Relaxed structures from a DFT study of the etch step (*AsH)(*Br)2GaBr → the surface without it + GaBr3(g) (GaBr3 leaving; once the site has reacted with 3 HBr) on bare In0.5Ga0.5As(110)

They can include metastable forms and reference structures, such as a clean host or a free molecule. Learned potentials proposed many of the starting structures, and made any amorphous part.

A slab (As30BrGa15HIn15), relaxed in r2SCAN+rVV10 with the first 24 atoms held:
62
Lattice="10.1604 0 0 -0.0606 14.3474 0 0 0 22.5" pbc="T T F"
As 9.29 2.441 6
As 2.495 7.223 6.001
As 5.863 12.005 6.002
As 2.868 0.101 6.187
As 6.235 4.884 6.186
As 9.6 9.665 6.185
In 0.324 0.246 6.726
In 3.692 5.027 6.726
In 7.057 9.808 6.729
Ga 7.025 2.679 6.833
Ga 0.23 7.46 6.834
Ga 3.598 12.243 6.835
As 5.894 1.146 8.337
In 0.028 3.471 8.277
As 9.26 5.927 8.338
In 3.393 8.253 8.278
As 2.467 10.711 8.339
In 6.761 13.036 8.279
Ga 3.418 1.101 8.382
Ga 6.785 5.884 8.382
Ga -0.008 10.668 8.379
As 2.648 3.445 8.492
As 6.013 8.226 8.495
As 9.381 13.01 8.493
As 5.92 4.736 10.399
As 9.29 9.556 10.439
As 2.568 -0.001 10.456
In 6.853 2.279 10.501
As 9.47 2.262 10.522
Ga 3.438 4.69 10.482
In 0.044 7.096 10.488
As 2.67 7.052 10.535
Ga 6.803 9.488 10.477
As 6.043 11.844 10.536
In 3.418 11.883 10.485
Ga 0.018 14.245 10.5
As 2.522 3.489 12.452
As 5.889 8.314 12.464
As 9.26 13.108 12.505
Ga 0.046 3.409 12.593
As 9.454 5.787 12.64
In 6.842 5.888 12.565
Ga 3.426 8.257 12.574
As 2.636 10.594 12.635
Ga 6.784 13.03 12.601
In 3.49 1.038 12.735
As 6.111 1.031 12.65
In 0.008 10.653 12.693
Ga 0.29 7.419 14.134
In 3.432 5.092 14.245
In 7.017 9.834 14.227
Ga 3.713 12.16 14.155
In 0.332 0.25 14.291
Ga 7.156 2.164 14.577
As 5.948 4.408 14.569
As 9.544 2.614 14.804
As 2.636 7.461 14.804
As 6.048 12.158 14.802
As 9.48 9.457 14.968
As 2.736 14.204 15.004
H 6.452 5.207 15.747
Br 6.405 1.203 16.575

A slab (As30BrGa15HIn15), relaxed in r2SCAN+rVV10 with the first 24 atoms held:
62
Lattice="10.1604 0 0 -0.0606 14.3474 0 0 0 22.5" pbc="T T F"
As 9.29 2.441 6
As 2.495 7.223 6.001
As 5.863 12.005 6.002
As 2.868 0.101 6.187
As 6.235 4.884 6.186
As 9.6 9.665 6.185
In 0.324 0.246 6.726
In 3.692 5.027 6.726
In 7.057 9.808 6.729
Ga 7.025 2.679 6.833
Ga 0.23 7.46 6.834
Ga 3.598 12.243 6.835
As 5.894 1.146 8.337
In 0.028 3.471 8.277
As 9.26 5.927 8.338
In 3.393 8.253 8.278
As 2.467 10.711 8.339
In 6.761 13.036 8.279
Ga 3.418 1.101 8.382
Ga 6.785 5.884 8.382
Ga -0.008 10.668 8.379
As 2.648 3.445 8.492
As 6.013 8.226 8.495
As 9.381 13.01 8.493
As 5.934 4.75 10.422
As 9.286 9.536 10.426
As 2.559 0.001 10.453
In 6.854 2.296 10.497
As 9.477 2.278 10.535
Ga 3.454 4.67 10.499
As 2.681 7.044 10.534
In 0.053 7.074 10.494
Ga 6.81 9.47 10.479
As 6.031 11.828 10.516
In 3.405 11.897 10.473
Ga 0.013 14.265 10.495
As 5.894 8.236 12.431
As 2.542 3.52 12.494
Ga 6.829 13.138 12.455
As 9.285 13.108 12.516
Ga 0.069 3.437 12.619
As 9.423 5.787 12.63
Ga 3.426 8.208 12.608
As 2.6 10.558 12.588
In 3.49 1.07 12.704
As 6.106 1.088 12.668
In 6.786 5.746 12.721
In -0.024 10.627 12.674
Ga 0.359 7.329 14.14
Ga 3.448 12.188 14.132
In 7.137 9.545 14.247
In 0.277 0.321 14.305
In 3.704 4.995 14.29
As 5.877 11.87 14.395
Ga 7.057 2.393 14.583
As 9.505 2.662 14.807
As 2.69 7.359 14.795
As 6.155 4.662 15.018
As 9.579 9.416 14.998
As 2.699 14.257 15.017
H 6.299 12.726 15.564
Br 6.462 1.026 16.445

A slab (As30BrGa15HIn15), relaxed in r2SCAN+rVV10 with the first 24 atoms held:
62
Lattice="10.1604 0 0 -0.0606 14.3474 0 0 0 22.5" pbc="T T F"
As 9.29 2.441 6
As 2.495 7.223 6.001
As 5.863 12.005 6.002
As 2.868 0.101 6.187
As 6.235 4.884 6.186
As 9.6 9.665 6.185
In 0.324 0.246 6.726
In 3.692 5.027 6.726
In 7.057 9.808 6.729
Ga 7.025 2.679 6.833
Ga 0.23 7.46 6.834
Ga 3.598 12.243 6.835
As 5.894 1.146 8.337
In 0.028 3.471 8.277
As 9.26 5.927 8.338
In 3.393 8.253 8.278
As 2.467 10.711 8.339
In 6.761 13.036 8.279
Ga 3.418 1.101 8.382
Ga 6.785 5.884 8.382
Ga -0.008 10.668 8.379
As 2.648 3.445 8.492
As 6.013 8.226 8.495
As 9.381 13.01 8.493
As 5.93 4.757 10.425
As 9.291 9.543 10.423
As 2.496 14.327 10.441
In 6.831 2.299 10.505
As 9.461 2.259 10.512
Ga 3.45 4.687 10.488
In 0.051 7.088 10.486
As 2.675 7.051 10.535
Ga 6.804 9.479 10.486
As 6.052 11.85 10.546
In 3.426 11.871 10.487
Ga 0.019 14.246 10.488
Ga 0.125 3.514 12.474
As 2.575 3.521 12.503
As 5.905 8.274 12.451
As 9.248 13.061 12.464
As 9.418 5.806 12.638
Ga 3.443 8.247 12.584
As 2.646 10.592 12.636
Ga 6.765 13.036 12.629
In 3.46 1.042 12.694
As 6.075 1.042 12.65
In 6.779 5.8 12.699
In 0.014 10.606 12.681
Ga 0.34 7.395 14.122
In 7.023 9.785 14.219
Ga 3.741 12.131 14.164
In 0.413 0.042 14.273
In 3.681 5.07 14.283
As 9.301 2.341 14.407
Ga 6.763 2.405 14.59
As 2.671 7.41 14.783
As 6.07 12.122 14.818
As 6.136 4.725 15.007
As 9.494 9.428 14.955
As 2.795 14.203 15.022
H 9.879 3.092 15.582
Br 6.37 1.191 16.557

A slab (As30Br2Ga15H2In15), relaxed in r2SCAN+rVV10 with the first 24 atoms held:
64
Lattice="10.1604 0 0 -0.0606 14.3474 0 0 0 22.5" pbc="T T F"
As 9.29 2.441 6
As 2.495 7.223 6.001
As 5.863 12.005 6.002
As 2.868 0.101 6.187
As 6.235 4.884 6.186
As 9.6 9.665 6.185
In 0.324 0.246 6.726
In 3.692 5.027 6.726
In 7.057 9.808 6.729
Ga 7.025 2.679 6.833
Ga 0.23 7.46 6.834
Ga 3.598 12.243 6.835
As 5.894 1.146 8.337
In 0.028 3.471 8.277
As 9.26 5.927 8.338
In 3.393 8.253 8.278
As 2.467 10.711 8.339
In 6.761 13.036 8.279
Ga 3.418 1.101 8.382
Ga 6.785 5.884 8.382
Ga -0.008 10.668 8.379
As 2.648 3.445 8.492
As 6.013 8.226 8.495
As 9.381 13.01 8.493
As 5.931 4.753 10.416
As 9.285 9.526 10.417
As 2.494 14.338 10.45
In 6.839 2.304 10.501
As 9.467 2.274 10.523
Ga 3.453 4.675 10.502
As 2.683 7.045 10.532
In 0.058 7.067 10.502
Ga 6.81 9.458 10.487
As 6.038 11.826 10.521
In 3.407 11.885 10.482
Ga 0.018 14.263 10.488
As 5.892 8.213 12.431
Ga 0.173 3.541 12.479
As 2.611 3.592 12.53
Ga 6.818 13.121 12.478
As 9.287 13.085 12.501
Ga 3.424 8.163 12.634
As 2.608 10.535 12.588
In 3.429 1.103 12.691
As 6.049 1.067 12.652
In 6.747 5.71 12.736
As 9.41 5.818 12.656
In -0.018 10.598 12.666
Ga 3.451 12.16 14.132
Ga 0.401 7.338 14.172
In 7.147 9.512 14.243
In 0.391 0.146 14.327
As 9.283 2.409 14.403
As 5.88 11.837 14.403
Ga 6.772 2.41 14.612
In 3.524 4.846 14.685
As 2.713 7.368 14.82
As 6.125 4.703 15.038
As 9.583 9.424 15.003
As 2.785 14.258 15.065
H 9.876 3.135 15.582
H 6.297 12.69 15.575
Br 6.447 1.004 16.481
Br 2.351 3.433 16.471

A slab (As30Br2Ga15H2In15), relaxed in r2SCAN+rVV10 with the first 24 atoms held:
64
Lattice="10.1604 0 0 -0.0606 14.3474 0 0 0 25" pbc="T T F"
As 9.29 2.441 6
As 2.495 7.223 6.001
As 5.863 12.005 6.002
As 2.868 0.101 6.187
As 6.235 4.884 6.186
As 9.6 9.665 6.185
In 0.324 0.246 6.726
In 3.692 5.027 6.726
In 7.057 9.808 6.729
Ga 7.025 2.679 6.833
Ga 0.23 7.46 6.834
Ga 3.598 12.243 6.835
As 5.894 1.146 8.337
In 0.028 3.471 8.277
As 9.26 5.927 8.338
In 3.393 8.253 8.278
As 2.467 10.711 8.339
In 6.761 13.036 8.279
Ga 3.418 1.101 8.382
Ga 6.785 5.884 8.382
Ga -0.008 10.668 8.379
As 2.648 3.445 8.492
As 6.013 8.226 8.495
As 9.381 13.01 8.493
As 5.939 4.686 10.382
In 0.068 7.124 10.45
As 9.273 9.558 10.426
As 9.425 2.239 10.495
Ga 3.472 4.706 10.463
As 2.684 7.057 10.541
Ga 6.78 9.51 10.482
In 3.418 11.864 10.492
Ga 0.036 14.247 10.495
As 2.515 14.332 10.456
In 6.773 2.172 10.608
As 6.041 11.874 10.55
As 2.597 3.442 12.421
Ga 0.131 3.514 12.399
As 9.199 13.038 12.436
In 6.848 5.911 12.494
As 5.869 8.332 12.469
As 9.457 5.816 12.556
Ga 3.396 8.235 12.618
As 2.616 10.582 12.647
Ga 6.696 13.158 12.606
In 3.638 0.988 12.684
In -0.021 10.577 12.712
As 6.221 1.174 12.932
In 3.366 5.07 14.246
Ga 3.729 12.115 14.169
In 0.36 14.291 14.223
In 7.014 9.825 14.251
Ga 0.153 7.213 14.368
As 9.657 2.442 14.542
As 5.993 4.806 14.758
As 2.586 7.422 14.84
As 6.05 12.159 14.801
As 9.464 9.418 14.984
As 2.788 14.193 15
H 0.644 2.99 15.368
H 6.133 6.073 15.577
Ga 7.957 3.718 15.779
Br 9.349 5.723 16.364
Br 7.46 2.715 17.784

A slab (As30Br3Ga15H3In15), relaxed in r2SCAN+rVV10 with the first 24 atoms held:
66
Lattice="10.1604 0 0 -0.0606 14.3474 0 0 0 25" pbc="T T F"
As 9.29 2.441 6
As 2.495 7.223 6.001
As 5.863 12.005 6.002
As 2.868 0.101 6.187
As 6.235 4.884 6.186
As 9.6 9.665 6.185
In 0.324 0.246 6.726
In 3.692 5.027 6.726
In 7.057 9.808 6.729
Ga 7.025 2.679 6.833
Ga 0.23 7.46 6.834
Ga 3.598 12.243 6.835
As 5.894 1.146 8.337
In 0.028 3.471 8.277
As 9.26 5.927 8.338
In 3.393 8.253 8.278
As 2.467 10.711 8.339
In 6.761 13.036 8.279
Ga 3.418 1.101 8.382
Ga 6.785 5.884 8.382
Ga -0.008 10.668 8.379
As 2.648 3.445 8.492
As 6.013 8.226 8.495
As 9.381 13.01 8.493
In 6.885 2.341 10.446
As 5.918 4.761 10.442
As 9.3 9.549 10.419
As 2.482 14.341 10.447
Ga 3.43 4.69 10.508
In 0.066 7.097 10.479
As 2.687 7.051 10.533
Ga 6.824 9.449 10.48
As 6.028 11.789 10.497
In 3.404 11.874 10.49
Ga 0.005 14.257 10.493
As 9.495 2.292 10.567
As 5.976 0.885 12.394
As 9.22 13.057 12.442
As 5.915 8.302 12.467
As 2.56 3.537 12.561
Ga 0.079 3.587 12.564
In 6.918 5.886 12.606
Ga 3.449 8.24 12.585
As 2.614 10.574 12.613
Ga 6.746 12.923 12.564
In 3.38 1.028 12.744
As 9.517 5.912 12.668
In -0.021 10.589 12.707
H 6.553 1.503 13.64
Ga 3.699 12.103 14.144
In 0.315 0.025 14.301
In 7.048 9.784 14.267
In 3.468 5.166 14.38
Ga 0.256 7.291 14.56
As 9.473 2.449 14.678
As 2.71 7.557 14.811
As 6.033 12.119 14.779
As 6.044 4.734 14.861
As 9.501 9.525 15.003
As 2.715 14.157 15.028
H 0.355 3.018 15.608
H 6.319 5.921 15.753
Ga 7.398 2.986 16.038
Br 6.079 1.076 16.219
Br 9.823 5.926 16.391
Br 7.957 3.599 18.18

A slab (As30Br3Ga15H3In15), relaxed in r2SCAN+rVV10 with the first 24 atoms held:
66
Lattice="10.1604 0 0 -0.0606 14.3474 0 0 0 25" pbc="T T F"
As 9.29 2.441 6
As 2.495 7.223 6.001
As 5.863 12.005 6.002
As 2.868 0.101 6.187
As 6.235 4.884 6.186
As 9.6 9.665 6.185
In 0.324 0.246 6.726
In 3.692 5.027 6.726
In 7.057 9.808 6.729
Ga 7.025 2.679 6.833
Ga 0.23 7.46 6.834
Ga 3.598 12.243 6.835
As 5.894 1.146 8.337
In 0.028 3.471 8.277
As 9.26 5.927 8.338
In 3.393 8.253 8.278
As 2.467 10.711 8.339
In 6.761 13.036 8.279
Ga 3.418 1.101 8.382
Ga 6.785 5.884 8.382
Ga -0.008 10.668 8.379
As 2.648 3.445 8.492
As 6.013 8.226 8.495
As 9.381 13.01 8.493
As 5.93 4.664 10.381
As 9.276 9.562 10.393
As 9.426 2.247 10.489
Ga 3.456 4.689 10.486
As 2.653 7.035 10.523
In 0.042 7.105 10.475
Ga 6.767 9.529 10.49
In 3.434 11.886 10.483
Ga 0.016 14.265 10.485
As 2.505 14.345 10.46
In 6.784 2.141 10.616
As 6.051 11.881 10.556
As 2.562 3.415 12.431
Ga 0.072 3.337 12.535
In 6.908 5.897 12.452
As 5.826 8.306 12.454
In 0.104 10.803 12.499
As 9.224 13.166 12.487
As 9.498 5.707 12.569
Ga 3.362 8.189 12.582
Ga 6.716 13.139 12.613
In 3.654 0.983 12.697
As 2.691 10.584 12.663
As 6.229 1.149 12.936
H 8.612 8.617 13.027
In 0.392 0.26 14.227
Ga 3.703 12.187 14.2
In 3.208 5.038 14.303
As 9.168 9.216 14.309
Ga 0.208 7.089 14.37
In 6.56 9.735 14.506
As 9.398 2.525 14.699
H 5.373 6.439 14.697
As 5.883 4.994 14.766
As 2.549 7.44 14.862
As 6.023 12.216 14.852
As 2.747 14.228 14.997
H 0.505 3.056 15.377
Br 9.424 6.041 16.549
Ga 6.978 5.957 16.709
Br 6.251 8.291 16.892
Br 6.586 5.011 18.75

A slab (As30Ga14H3In15), relaxed in r2SCAN+rVV10 with the first 24 atoms held:
62
Lattice="10.1604 0 0 -0.0606 14.3474 0 0 0 25" pbc="T T F"
As 9.29 2.441 6
As 2.495 7.223 6.001
As 5.863 12.005 6.002
As 2.868 0.101 6.187
As 6.235 4.884 6.186
As 9.6 9.665 6.185
In 0.324 0.246 6.726
In 3.692 5.027 6.726
In 7.057 9.808 6.729
Ga 7.025 2.679 6.833
Ga 0.23 7.46 6.834
Ga 3.598 12.243 6.835
As 5.894 1.146 8.337
In 0.028 3.471 8.277
As 9.26 5.927 8.338
In 3.393 8.253 8.278
As 2.467 10.711 8.339
In 6.761 13.036 8.279
Ga 3.418 1.101 8.382
Ga 6.785 5.884 8.382
Ga -0.008 10.668 8.379
As 2.648 3.445 8.492
As 6.013 8.226 8.495
As 9.381 13.01 8.493
As 5.947 4.718 10.42
As 9.283 9.546 10.409
As 2.568 0.018 10.458
As 9.435 2.249 10.498
Ga 3.468 4.671 10.489
As 2.642 7.03 10.511
In 0.025 7.082 10.486
Ga 6.79 9.507 10.471
In 3.422 11.913 10.47
Ga 0.024 14.264 10.481
In 6.786 2.195 10.595
As 6.046 11.863 10.553
As 5.843 8.241 12.413
Ga 0.12 3.35 12.533
As 2.582 3.499 12.47
Ga 3.384 8.244 12.52
As 9.239 13.155 12.493
As 9.422 5.68 12.583
As 2.662 10.613 12.639
In 0.051 10.75 12.562
Ga 6.737 13.2 12.554
In 3.641 1.062 12.677
In 6.765 5.748 12.708
As 6.226 1.187 12.911
H 8.554 8.463 13.209
Ga 0.452 7.128 14.078
In 0.405 0.273 14.22
In 3.625 5.081 14.236
In 6.577 9.935 14.189
Ga 3.685 12.221 14.154
As 9.173 9.124 14.436
As 9.423 2.534 14.691
As 2.686 7.439 14.79
As 6.019 12.306 14.826
As 6.05 4.594 14.975
As 2.764 14.258 14.978
H 0.538 3.05 15.368
H 6.083 5.975 15.638
